| Crystal | Case | Theory | Remark | Result |
|---|---|---|---|---|
| (111) face of bare copper | ordered monolayer of the carboxylic acid C19H38O2 (R-COOH → RCOO* + ½ H2, R = octadecyl), Γ = 4.55 molecules nm⁻², 1/cell | r2SCAN+rVV10 on rev-vdW-DF2 geometries | this kind of calculation missed its lab check; such changes were mostly too negative | change in work function after coating (Δφ) -1.20 eV |
| bare monoclinic HfO2(001) | ordered monolayer of the phosphonic acid C12H27O3P (R-PO(OH)2 → RPO3H* + H*, R = dodecyl, H* on a surface anion), 3.79 molecules per nm², 1 per cell | r2SCAN+rVV10 on rev-vdW-DF2 geometries | this kind of calculation missed its lab check; such changes were mostly too negative; includes a rearrangement of the surface | work function change upon coating (vacuum level shift, no band bending) -1.56 eV |